Simulation summary

V2AgLi3K2O8 (P-4); PBEsol; energy of mixing ΔE_mix (reference states: KAg2VO4 and KLi2VO4, both in space group I-42m): -3.485 meV per atom